Calculations on the chromium aluminum carbide (101̄0)/barium magnesium fluoride (010) interface with r2SCAN+rVV10 with HSE06 band edges (remark: this method failed a lab check: a barrier's change between two metals on one substrate) yield an n-SBH of 3.64 eV and a p-SBH of 5.83 eV.
With r2SCAN+rVV10, we obtain for F-43m LiZnP(110) on F-43m InSb(110) a W_sep of 0.50 J/m², a shortest nearest-neighbour distance across the interface of 2.60 Å and a potential step due to the interface dipole of -0.61 eV.
Calculations on WRh3 on Si(001) with r²SCAN yield an energy per unit interface area of -0.79 J/m².
With r2SCAN+rVV10, we obtain for cesium hydride (110) with a rhombohedral lanthanum aluminate (101̄4) overlayer a W_sep of 0.96 J/m², a shortest nearest-neighbour distance across the interface of 1.76 Å and a potential step due to the interface dipole of 2.98 eV.